DFT results

We ran optB86b-vdW on Ni2LiNaO4 [#2] and found that its D(E) averaged from about 0.4 eV below to about 0.4 eV above E_F is 0.294 states/eV per atom, its spin polarization P close to the Fermi level is 59.47 % and its highest spin moment of any atom is 0.745 μ_B.
When Fe2GdSi2 [#139] is calculated with PBEsol, the D(E) averaged from about 0.4 eV below to about 0.4 eV above E_F is 0.955 states/eV per atom, the highest Gamma-point phonon wavenumber of the calculated cell is 429.9 1/cm and the highest spin moment of any atom is 6.982 μ_B.
We ran r²SCAN on GaIn2Ag3Pd3Pt3 [#35] and found that its D(E) averaged from about 0.4 eV below to about 0.4 eV above E_F is 0.282 states/eV per atom.
We ran PBEsol on In3AlPNSb2 [Pm] and found that its D(E) averaged from about 0.4 eV below to about 0.4 eV above E_F is 0.150 states/eV per atom, its isotropic shear modulus μ (Hill approximation) is 25.56 GPa, its Young's modulus E in the Hill approximation is 67.33 GPa, its highest Gamma-point phonon wavenumber of the calculated cell is 638.2 1/cm, its isotropic Poisson ratio (VRH) is 0.317 and its v_L (polycrystal) is 4.136 km/s.
When Pt5Se6Te4 [#156] is calculated with optB88-vdW, the D(E) averaged from about 0.4 eV below to about 0.4 eV above E_F is 0.338 states/eV per atom.
We ran BLYP on Al2ZrZn3Ir6 [#71] (ε_biax = +0.75% in the (100) plane) and found that its D(E) averaged from about 0.4 eV below to about 0.4 eV above E_F is 0.243 states/eV per atom.
When MnPSe4 [#2] is calculated with LDA, the D(E) averaged from about 0.4 eV below to about 0.4 eV above E_F is 0.341 states/eV per atom, the spin polarization P close to the Fermi level is -22.31 % and the highest spin moment of any atom is 2.708 μ_B.
When MnNiRhTa [#119] is calculated with PBEsol+SOC, the D(E) averaged from about 0.4 eV below to about 0.4 eV above E_F is 0.838 states/eV per atom, the highest spin moment of any atom is 2.390 μ_B and the maximum absolute m_orb over all atomic sites is 0.034 μ_B.
When Zn4Mg2Sb3As [#8] is calculated with LDA, the D(E) averaged from about 0.4 eV below to about 0.4 eV above E_F is 0.187 states/eV per atom.
When FeCo3Sn8 [P422] is calculated with BLYP, the D(E) averaged from about 0.4 eV below to about 0.4 eV above E_F is 0.700 states/eV per atom.
When Mg3ScLuLa [#139] is calculated with HISS, the D(E) averaged from about 0.4 eV below to about 0.4 eV above E_F is 0.790 states/eV per atom.
When MgCu4P2 [P42/mnm] is calculated with TASK, the D(E) averaged from about 0.4 eV below to about 0.4 eV above E_F is 0.120 states/eV per atom.
We ran r²SCAN on Ge3C [Imm2] and found that its D(E) averaged from about 0.4 eV below to about 0.4 eV above E_F is 0.086 states/eV per atom, its isotropic shear modulus μ (Hill approximation) is 78.01 GPa, its Young's modulus E in the Hill approximation is 187.6 GPa, its highest Gamma-point phonon wavenumber of the calculated cell is 654.6 1/cm, its ΔH_mix from the P63/mmc end members Ge and C is 398.0 meV atom⁻¹ and its isotropic Poisson ratio (VRH) is 0.202.
We ran PBEsol on Fe3AlGe2 [Cmmm] and found that its D(E) averaged from about 0.4 eV below to about 0.4 eV above E_F is 0.641 states/eV per atom, its spin polarization P close to the Fermi level is -54.73 %, its highest Gamma-point phonon wavenumber of the calculated cell is 387.0 1/cm and its highest spin moment of any atom is 1.503 μ_B.
We ran TM on SnCu2Sb [#187] and found that its D(E) averaged from about 0.4 eV below to about 0.4 eV above E_F is 0.370 states/eV per atom.
We ran HSE12s on NiSc2In2 [#69] and found that its D(E) averaged from about 0.4 eV below to about 0.4 eV above E_F is 0.589 states/eV per atom.
When Sn3Ni2Cu4Sb3 [#155] (+3% biaxial (11-20) strain at constant perpendicular cell length) is calculated with LDA, the D(E) averaged from about 0.4 eV below to about 0.4 eV above E_F is 0.422 states/eV per atom, the strain energy is 22.45 meV atom⁻¹ and the mean in-plane normal stress in the tension-positive convention is 6.158 GPa.
When AlMg [#47] is calculated with HSE12, the D(E) averaged from about 0.4 eV below to about 0.4 eV above E_F is 0.318 states/eV per atom.
When PdRhO2 [#166] is calculated with r²SCAN, the D(E) averaged from about 0.4 eV below to about 0.4 eV above E_F is 0.203 states/eV per atom.
When La4AsPBr4 [#12] is calculated with HISS, the D(E) averaged from about 0.4 eV below to about 0.4 eV above E_F is 0.263 states/eV per atom.
When vanadium disulfide (VS2) [#166] is calculated with r2SCAN+D3(BJ), the D(E) averaged from about 0.4 eV below to about 0.4 eV above E_F is 0.526 states/eV per atom, the spin polarization P close to the Fermi level is 55.09 %, the highest Gamma-point phonon wavenumber of the calculated cell is 407.0 1/cm and the highest spin moment of any atom is 1.013 μ_B.
When Ga2InZn3Pd3Rh3 [#35] (at 8 gigapascals) is calculated with LDA, the D(E) averaged from about 0.4 eV below to about 0.4 eV above E_F is 0.341 states/eV per atom.
We ran r²SCAN on Mo2Ge [I4/mcm] and found that its D(E) averaged from about 0.4 eV below to about 0.4 eV above E_F is 0.783 states/eV per atom and its highest Gamma-point phonon wavenumber of the calculated cell is 334.2 1/cm.
We ran LDA on AlPd2Zr [#71] and found that its D(E) averaged from about 0.4 eV below to about 0.4 eV above E_F is 0.586 states/eV per atom.
When CoNiCu4 [P2/m] is calculated with PBEsol+SOC, the D(E) averaged from about 0.4 eV below to about 0.4 eV above E_F is 0.769 states/eV per atom, the highest spin moment of any atom is 1.515 μ_B and the maximum absolute m_orb over all atomic sites is 0.108 μ_B.
When Co9TiTa2 [#164] (ε_biax = +3% in the (0001) plane) is calculated with r²SCAN, the D(E) averaged from about 0.4 eV below to about 0.4 eV above E_F is 0.988 states/eV per atom, the strain energy is 33.87 meV atom⁻¹ and the mean in-plane normal stress in the tension-positive convention is 14.65 GPa.
We ran HSE06 on Ir2Ru [#63] and found that its D(E) averaged from about 0.4 eV below to about 0.4 eV above E_F is 0.813 states/eV per atom.
When SbRuO3 [#161] is calculated with vdW-DF-cx, the D(E) averaged from about 0.4 eV below to about 0.4 eV above E_F is 0.471 states/eV per atom and the highest Gamma-point phonon wavenumber of the calculated cell is 584.2 1/cm.
We ran rVV10 on Sn2Se3 [C2/m] and found that its D(E) averaged from about 0.4 eV below to about 0.4 eV above E_F is 0.494 states/eV per atom.
When W7Cr2V3 [#71] (ε_biax = +1.2% in the (100) plane) is calculated with r2SCAN+SOC, the D(E) averaged from about 0.4 eV below to about 0.4 eV above E_F is 0.504 states/eV per atom.
We ran GAM on WTiSiGe3 [C2] (remark: doubtful: it relaxed to a cell whose proportions differ from the given one's by over 8%) and found that its D(E) averaged from about 0.4 eV below to about 0.4 eV above E_F is 0.451 states/eV per atom.
We ran SOGGA on Ni10CoMn [#12] and found that its D(E) averaged from about 0.4 eV below to about 0.4 eV above E_F is 1.268 states/eV per atom, its spin polarization P close to the Fermi level is -45.48 % and its highest spin moment of any atom is 3.045 μ_B.